Q: What does vdW-DF-cx give for Tl₄MnPbF₁₂ (space group R3̄m, #166) (at p = 6 GPa)?
A: The cell volume per atom is 14.7 Å^3/atom.